With RPBE at r2SCAN's lattice, we obtain for the (Si_C–Mg_Si) defect complex in 4H-silicon carbide (4H phase, -1 charge state, C_3v configuration) an interatomic distance d_Mg–C from the defect Mg, averaged over 3 adjacent C atoms of 2.035 Å.